Simulation summary

| compound | symmetry | system | theory | remark | result |
|---|---|---|---|---|---|
| La6Sn3O2 | I4/mmm | - | DFT-r2SCAN | - | surface energy of the lowest termination of the easiest face 0.54 J/m²; work function of the lowest termination of the easiest face 2.79 eV |
| In7Ga8Al16MoO48 | C2 | - | DFT-HSE06 | - | theoretical band gap 2.21 eV |
| LuBi2O4Cl | P4/mmm | - | r²SCAN+D4 | - | bulk modulus 83 GPa |
| Fe9Co7 | Pm-3m | (110) surface | DFT-r2SCAN | on the Fe5Co3 side of (110), O next to Fe, H to Co and Fe | barrier to splitting adsorbed H2O in r2SCAN 0.55 eV; energy of H2O's fragments side by side in r2SCAN -1.87 eV; transition-state energy for splitting H2O in r2SCAN -0.041 eV |
| BaIn₉Ni₂ | P6/mmm, no. 191 | face: (0 0 1) | r²SCAN+rVV10, with faces that a learned potential relaxed and DFT didn't | - | formation energy of a 5 nm particle, from slabs that a learned potential relaxed and DFT didn't -0.147 eV per atom |
| MgIn2N2 | R-3m | - | derived from HSE06, and from the study of doping limits (r²SCAN, against HSE06's band edges) | - | span between the two doping limits 1.28 eV |
| beta-tantalum oxide nitride | - | (11-1) facet | DFT-r2SCAN | - | ionization energy 6.54 eV |
| MoNb₄SiSn₂ | I4/mcm, no. 140 | - | DFT-r2SCAN | - | energy of formation -0.32 eV/atom |